DFT results

According to PBEsol, Rb₂K₂SeS₄ (Cmm2, orthorhombic) (remark: doubtful: it includes the strain energy of another functional's geometry) has a mixing enthalpy with respect to P4̄3m Rb₄SeS₄ and P4̄3m K₄SeS₄ of 3.342 meV per atom.